First-principles data

formula, space group, system, functional, result
monoclinic Ti₄Si₂CdSb₅, C2, close pair, HSE03+SOC, density of states within about 0.4 eV of the Fermi energy 0.463 states/eV per atom
monoclinic VPt₃S₄Se₄, Pm, -, r2SCAN-L, maximum spin magnetic moment on a single atom 1.189 μB